Calculated properties

C at the Σ5 (310)/[001] symmetric tilt GB in body-centred cubic Nb (lowest-energy site, one solute atom per 0.86 nm²) was studied in r²SCAN (remark: the two sides sheared, so it depends on the coverage), where its smallest C-Nb spacing around the C solute equals 2.28 Å, its Bader charge on the C solute atom equals -1.81 e and its Voronoi cell volume of the C solute equals 11.2 Å3.